Simulation summary

DFT-PBEsol predicts that interstitial O at the Σ5 (310)[001] symmetric tilt grain boundary in rock-salt TiN (one solute per 0.57 nm² of boundary area) (remark: not checked against measurements) has a segregation energy of the most favorable segregation site, with respect to an interstitial site in bulk TiN (negative for binding) of -4.60 eV.